At the DFT (r2SCAN) level, Rb2ClF·2H2O [Pmm2, orthorhombic] shows an energy cost of exfoliation per unit area (ΔE_exf) of 48.7 meV Å⁻².